Formula; Symmetry; Case; Theory; Remark; Trajectory maximum of E_pot − E_pot(perfect crystal) [eV]
Si3N4 (silicon nitride); -; Si primary knock-on atom (PKA), β-Si3N4 type, single 35.7 eV recoil event from a site 4-fold coordinated by N, 182-atom simulation cell at 0 K, initial velocity along [0.23 0.03 -0.26 1], 60° from head-on with a bonded atom, N lying 3.4 Å along the initial line of flight and 1.2 Å off it; RPBE on r2SCAN geometries; not checked against measurements; 27.21
Si; Fd-3m; recoiling Si atom, bonded to 4 Si, 144-atom cell at 0 K, kicked about 3° off [210], 38° from pointing at a bonded neighbour, on a line that passes 1.4 Å from the Si atom 3.6 Å ahead, one trajectory after a recoil of 17.2 eV; DFT (r2SCAN); not checked against measurements; 14.82